non-crystalline InGaZnO4, In atom (bonded to 6 O; 3.90 Å from the defect) at an O vacancy holding two H (charge 0; as two H on metals; the missing O was bonded to 1 Ga and 3 Zn; nearest metals Zn at 1.7 Å, Zn at 1.9 Å, Zn at 2.5 Å, Ga at 3.1 Å and In at 3.4 Å)
functional: LAK on r2SCAN geometries
remark: such values missed their lab check, which had only other elements; a learned potential made the glass
¹¹⁵In C_Q: 140 MHz